DFT results

## zinc-blende MnSe (F-43m)
DFT (PBEsol) results
remark: not the ground state; doubtful
ΔE$_{f}$: -0.17 eV/atom
experimental value: MnSe (cubic, Fm-3m): formation enthalpy = -149 kJ/mol (298 K)

## ordered Ge$_{0.5}$Si$_{0.5}$O$_{2}$ (P$\bar{6}$m2, no. 187)
DFT (PBEsol) results
ΔE$_{f}$: -2.18 eV/atom

## LaLuNbO$_{8}$Ta (P2, no. 3)
MS2 results
remark: doubtful: it includes the strain energy of another functional's geometry
ΔE$_{f}$: -3.33 eV/atom

## Ba$_{2}$CaO$_{9}$Ti$_{3}$ (Amm2, no. 38)
MACE-MPA-0+D3(BJ) (machine-learned potential) results
ΔE$_{f}$: -3.31 eV/atom

## AlAsGaN (Pmm2, no. 25)
r2SCAN meta-GGA results
ΔE$_{f}$: -0.47 eV/atom

## Hf$_{2}$O$_{6}$SnSr (Amm2, no. 38)
DFT (PBE) results
remark: doubtful: it includes the strain energy of another functional's geometry
ΔE$_{f}$: -2.96 eV/atom

## AlN$_{7}$Sc$_{6}$ (R$\bar{3}$m, no. 166)
DFT (PBEsol) results
ΔE$_{f}$: -1.97 eV/atom

## CO$_{8}$Si$_{2}$Sn (Pmmm, no. 47)
vdW-DF-cx results
remark: doubtful: it includes the strain energy of another functional's geometry
ΔE$_{f}$: -1.45 eV/atom

## AlO$_{6}$RuSb$_{2}$ (C2/m, no. 12)
DFT (PBE) results
remark: doubtful: it includes the strain energy of another functional's geometry
ΔE$_{f}$: -1.25 eV/atom

## B$_{2}$DyV$_{2}$ (Fddd, no. 70)
DFT (PBE) results
ΔE$_{f}$: -0.14 eV/atom

## GaInSe$_{3}$ (R$\bar{3}$, no. 148)
DFT (PBEsol) results
remark: doubtful: it includes the strain energy of another functional's geometry
ΔE$_{f}$: -0.43 eV/atom

## GeCuTe2 (P4/mmm)
DFT (PBEsol) results
ΔE$_{f}$: 0.03 eV/atom

## Cd$_{2}$MgO$_{6}$Zn$_{3}$ (Cm, no. 8)
DFT-LDA results
remark: doubtful: it includes the strain energy of another functional's geometry
ΔE$_{f}$: -1.62 eV/atom

## InNbO$_{7}$Sr$_{3}$ (I4mm, no. 107)
DFT (PBE) results
remark: doubtful: it includes the strain energy of another functional's geometry
ΔE$_{f}$: -2.62 eV/atom

## AuNbP2 (R-3m)
DFT (PBEsol) results
ΔE$_{f}$: -0.12 eV/atom

## AsSc$_{3}$SeTe$_{5}$, two-dimensional crystal
PET-OMAD-S (machine-learned potential) results
ΔE$_{f}$: -0.87 eV/atom

## BHf$_{4}$NW$_{2}$ (P$\bar{3}$m1, no. 164)
r2SCAN meta-GGA results
remark: doubtful: it includes the strain energy of another functional's geometry
ΔE$_{f}$: -0.32 eV/atom

## Al$_{2}$As$_{3}$Ga (P3m1, no. 156)
DFT (PBE) results
remark: doubtful: it includes the strain energy of another functional's geometry
ΔE$_{f}$: -0.43 eV/atom

## NbMnB2 (Amm2)
DFT (PBEsol) results
ΔE$_{f}$: -0.58 eV/atom

## ordered Ta$_{1.6}$Nb$_{0.4}$B (C2/m, no. 12)
SevenNet-0 (machine-learned potential) results
ΔE$_{f}$: -0.51 eV/atom

## CCr$_{3}$Fe$_{3}$ (Fd$\bar{3}$m, no. 227)
DFT (PBE) results
ΔE$_{f}$: 0.07 eV/atom

## AuSn$_{3}$ (P4/mmm, no. 123)
PET-OMat-S (machine-learned potential) results
ΔE$_{f}$: 0.05 eV/atom

## PbMgS2 (R3m)
DFT (PBE) results
remark: doubtful: it includes the strain energy of another functional's geometry
ΔE$_{f}$: -0.85 eV/atom

## Cr$_{9}$GaGeSi (Pmm2, no. 25)
DFT (PBE) results
ΔE$_{f}$: -0.16 eV/atom